crystal, space group, theory, Debye temperature derived from elastic moduli [K]
tetragonal LiAgAl2S4, I-4, PBEsol, 329.0
ZrPtPdMg, F-43m, PBEsol, 255.4
orthorhombic NbMo5PtAg, Pmm2, PBEsol, 334.8
rhombohedral AgNiTe2, R-3m, PBEsol, 210.1
MgScMoO4, Imma, PBEsol, 523.5
tetragonal Rb2AuI, P4/mmm, BEEF-vdW, 112.0
tetragonal CoNiCd2, P4/mmm, HSE06, 334.4
orthorhombic SrZnPd4, Cmmm, SevenNet-l3i5 (machine-learned potential), 256.6
rhombohedral BaSr2Lu4O9, R3, MACE-MPA-0 (machine-learned potential), 369.4
RuAuZn2, P4/mmm, HSE06, 345.3
orthorhombic Ni2CuAl3, Cmmm, HSE06, 515.0
monoclinic Sr2SnSiGe, Pm, HSE06, 246.8
orthorhombic WIn2PO8, Cmmm, PBEsol, 527.6
tetragonal WMo2Pt, P4/mmm, LDA, 394.4
tetragonal Fr2KAsH2F4, I4/mmm, PBEsol, 208.1
tetragonal HfGa2Al, I4/mmm, PBEsol, 397.0
tetragonal TiPt2Cu, I4/mmm, HSE06, 355.6
Na2CdSnBr6, R3, PBEsol, 147.7
hexagonal SrRuZn, P-6m2, HSE06, 243.9
orthorhombic K2PtTe2, Cmc21, PBEsol, 127.8
orthorhombic Mg3Rh2Cu, Cmmm, HSE06, 405.2
rhombohedral PbMgC2O6, R-3, HISS, 410.4
tetragonal VMo2, I4/mmm, PBEsol, 461.9
orthorhombic Ta2MoCN2, Ama2, PBEsol, 557.9